First-principles data

Task: estimate the r2SCAN result for CaPt3Ge (P4mm).
Answer: magnetic moment per atom 0.00 μB/atom

Q: What does r2SCAN give for cubic Bi3Al5O12 (Ia-3d, No. 230)?
A: The magnetic moment per atom is 0.00 μB/atom.

Task: estimate the r2SCAN result for rhombohedral HfZr2Fe9 (R-3m, No. 166).
Answer: magnetic moment per atom 1.50 μB/atom

Q: What does r²SCAN+rVV10 give for tetragonal La4As3Se (I4/mmm, No. 139)?
A: The magnetic moment per atom is 0.00 μB/atom.